According to HSE12s, KHgCl3 in Pm-3m has a volume of 29.3 Å³ per atom.